Calculated properties

According to DFT-PBE, the (100) D022 Al3Ta surface (I4/mmm) (t_film = 9.7 Å) has a density of electronic states g(E) within roughly 0.2 eV on either side of the Fermi level of 0.445 states/eV per atom.
According to DFT (LDA), the (100) orthorhombic CrAs surface (t_film = 5.6 Å) (remark: doubtful: the cells may differ in a second way, such as a distortion that only some of them made, so their differences needn't come from the stated change) has a density of electronic states g(E) within roughly 0.2 eV on either side of the Fermi level of 0.891 states/eV per atom, a spin polarization around the Fermi energy of 31.58 % and a largest single-site spin moment (m_max) of 3.153 μ_B.
At the PET-OMat-S (machine-learned potential) level, a neutral N interstitial (N_i) in AlInN2 (P3m1) (36-atom cell, μ_i = μ_i(pure element)) shows a defect formation enthalpy ΔH_f of 2.80 eV.
At the DFT-r2SCAN level, the (100) Pd2CaAs2 surface (I4/mmm) (t_film = 8.6 Å) shows a mean distance to the closest neighbouring atom of 2.579 Å, a distance between the top and bottom atomic planes of the slab of 6.944 Å and a shortest interatomic contact of 2.437 Å.
According to DFT (LDA), a neutral missing Pb atom (v_Pb) (site 1 of 2) in SnPbO2 (Pmm2) (24-atom cell, μ_i = μ_i(pure element)) (remark: doubtful: it includes the strain energy of another functional's geometry) has a defect formation enthalpy ΔH_f of 2.62 eV.
According to DFT (LDA), Pb substituting for In (Pb_In) (site 2 of 3) in GaIn3P2As2 (P1) (on 1 of 12 sublattice sites) (remark: doubtful: it includes the strain energy of another functional's geometry) has a ΔE_sub of 1.19 eV.
According to DFT-r2SCAN, S substituting for N (site 2 of 4) in Zr8CN7 (P-1) (1 in 14) has a density of electronic states g(E) within roughly 0.4 eV on either side of the Fermi level of 0.290 states/eV per atom.
According to PET-MAD-S 1.6 (machine-learned potential), Si3H (P-3m1) (remark: doubtful: it includes the strain energy of another functional's geometry) has a formation enthalpy of 0.05 eV atom⁻¹.
According to DFT-PBEsol, As substituting for Ge (As_Ge) (site 5 of 6) in SiGe (P3m1) (on 1 of 18 sublattice sites) has an a of 3.935 Å, a cell length c of 19.21 Å, an average bond length at the dopant site (4 nearest neighbors) of 2.457 Å and a volume change per atom of 0.099 %.
Experimentally, CdSe (F-43m) has a Young's modulus of 53 GPa (film, on GaSb (211)B substrate, nanoindentation). Experimentally, CdSe (P63mc) has a shear modulus of 15 GPa (polycrystal, 298 K) and a Poisson's ratio of 0.37. According to DFT-PBE, zinc-blende CdSe has a modulus of rigidity (Hill average) of 14.00 GPa, a VRH Young's modulus of 38.05 GPa, an elastic stiffness coefficient c11 of 55.44 GPa, an elastic stiffness coefficient c12 of 39.71 GPa, an elastic stiffness coefficient c44 of 20.59 GPa and a ν_VRH of 0.359.
At the DFT-PBEsol level, WNbO4 (Cmmm) shows an a of 6.988 Å, a lattice parameter b of 7.040 Å and a cell length c of 2.765 Å.
According to DFT-r2SCAN, a neutral missing Si atom (v_Si) (site 1 of 4) in MoSi4C5 (P3m1) (40-atom supercell) (remark: doubtful: the average over energy may be far from the value at the Fermi level itself, and can even change the other way) has a density of electronic states g(E) within roughly 0.4 eV on either side of the Fermi level of 0.195 states/eV per atom.
At the PET-MAD-S 1.6 (machine-learned potential) level, VTiGe2 (Imm2) (remark: doubtful: it relaxed to a cell whose proportions differ from the given one's by over 8%) shows a frequency of the lowest Γ-point optical mode (negative values denote imaginary frequencies) of 49.67 cm-1.
According to DFT (LDA), Pb5S3Te2 (R-3m) has a hole effective mass (harmonic mean over directions) of 0.112 mₑ.
Measurements on undoped B (phase not stated) find a band gap of 1.5 eV (approximate). At the HSE06@PBE level, neutral interstitial He (He_i) in alpha-rhombohedral B (48-atom supercell) shows a calculated largest energy gap near the Fermi level of 2.022 eV and a calculated energy gap between occupied and unoccupied states of 2.022 eV.
At the PET-OMat-S (machine-learned potential) level, RuMo7N8 (P-3m1) shows a formation enthalpy of -0.36 eV atom⁻¹.